amorphous-phase InGaZnO4, O atom (bonded to 2 In and 1 Ga; 1.74 Å from the defect) at interstitial H (charge +1; as a hydroxyl; nearest metals In at 2.5 Å, Ga at 2.6 Å, Ga at 2.7 Å, Zn at 2.7 Å and In at 3.0 Å) by LAK on r2SCAN geometries (remark: such values missed their lab check; a learned potential made the glass) -> C_Q (e²qQ/h) of ¹⁷O 3.13 MHz